DFT results

* PbMgO2, two-dimensional (2D) nanosheet, biaxial in-plane strain ε = +2%: DFT-PBEsol calculated minimum direct band gap 1.817 eV